| Compound | Symmetry | System | Method | Remark | Substitution energy [eV] |
|---|---|---|---|---|---|
| TaMo₃S₆Te₂ | No. 187 | substitutional Bi impurity at the Te site, site fraction 1/6 | PET-OMAD-S (machine-learned potential) | doubtful: it includes the strain energy of another functional's geometry | 0.73 |
| KLaTi₂O₆ | No. 38 | substitutional Bi impurity at the La site, site fraction 1/4 | r2SCAN+D3(BJ) | doubtful: the cells may differ in a second way, such as a distortion that only some of them made, so their differences needn't come from the stated change | 7.01 |
| Th4AsP3 | Im-3m | Sn substituting for As, 1 in 4 | GGA-PBEsol | - | 2.31 |
| B2 NiAl | Pm-3m | Li substituting for Al, 1 in 16 | PET-OMAD-S (machine-learned potential) | - | 0.83 |
| NaLiNb₂O₆ | No. 146 | substitutional F impurity at the O site (3-fold site), site fraction 1/24 | GGA-PBEsol | doubtful | 0.01 |
| CuAu-I ordered InGaAs2 | P-4m2 | Cd substituting for Ga, 1 in 8 | r²SCAN | doubtful | 0.89 |
| Mo₂STe₃ | No. 156 | substitutional As impurity at the Te site (site 3 of 3), site fraction 1/12 | r2SCAN+rVV10 | - | 0.33 |
| Ge₂Si | No. 11 | substitutional As impurity at the Si site, site fraction 1/8 | r²SCAN | doubtful: it includes the strain energy of another functional's geometry | 0.43 |